{"formula": "reaction Ru(acac)2(CO)2(g) → Ru(s) + Hacac(g) + 3 CH2CO(g) + CO(g)", "case": "Hacac: acetylacetone (enol), acac: acetylacetonate", "xc": "CCSD(T) with measured sublimation enthalpies", "change in enthalpy on reaction, ΔH, at 298 K [eV]": 4.76}
{"formula": "reaction MoO2I2(g) + CH3OH(g) → Mo(s) + HCHO(g) + O2(g) + 2 HI(g)", "xc": "CCSD(T) with measured sublimation enthalpies", "change in enthalpy on reaction, ΔH, at 298 K [eV]": 5.53}
{"formula": "the reaction RhCp(CO)2(g) + 5/2 O3(g) → Rh(s) + 3/4 CpH(g) + CO2(g) + 9/4 CO(g) + 5/2 O2(g) + 1/4 H2O(g)", "xc": "CCSD(T) with measured sublimation enthalpies", "change in enthalpy on reaction, ΔH, at 298 K [eV]": -8.35}
{"formula": "reaction Ir(EtCp)(cod)(g) + Al(C2H5)3(g) → IrAl(s) + cyclo[C(CCH2)CHCHCHCH](g) + 7 C2H4(g) + H2(g)", "case": "cod: 1,5-cyclooctadiene", "xc": "ωB97M(2) with measured sublimation enthalpies and rev-vdW-DF2's formation energy of the solid", "remark": "the same calculation in ωB97M-V missed its lab check", "change in enthalpy on reaction, ΔH, at 298 K [eV]": 5.94}